DFT results

* beta-cristobalite SiO$_{2}$ in I$\bar{4}$2d, +2% uniaxial strain along [110], other dimensions held: GGA-PBEsol strain energy per atom 0.660 meV/atom, σ$_{uniaxial}$ (tensile > 0) 0.998 GPa
* CaCd2Zn2Te5 in R3m, -0.75% uniaxial strain along [0001]: r²SCAN strain energy per atom 0.354 meV/atom, σ$_{uniaxial}$ (tensile > 0) -0.442 GPa
* Cd$_{5}$ZnSeS$_{3}$Te$_{2}$ in Cm, -2% biaxial strain in the (010) plane: r²SCAN strain energy per atom 5.185 meV/atom, ⟨σ$_{∥}$⟩ (tension positive) -1.449 GPa
* TiNbMoZn in P4mm, -2% uniaxial strain along [001]: PET-OMat-S (machine-learned potential) strain energy per atom 2.398 meV/atom, σ$_{uniaxial}$ (tensile > 0) -2.329 GPa